{"compound": "CoRu on amorphous Al2O3", "method": "r²SCAN", "remark": "a learned potential made the glass; this method failed a lab check: effective work function on HfO₂", "effective work function [eV]": 4.610}
{"compound": "Im-3m Cr (111) on a Fm-3m Pt (111) substrate", "method": "r²SCAN+rVV10", "ideal work of separation [J m⁻²]": 4.88, "shortest nearest-neighbour distance across the interface [Å]": 2.48, "Φ(Cr) − Φ(Pt) [eV]": -2.09}
{"compound": "TiRe–InAlAs2 (001) interface", "method": "r²SCAN", "interface energy per unit area [J m⁻²]": 0.30}
{"compound": "Hf2Au on BeTe(001)", "method": "r²SCAN with HSE06 band edges", "remark": "this method failed its lab check", "electron injection barrier [eV]": 1.83, "hole injection barrier [eV]": 0.57}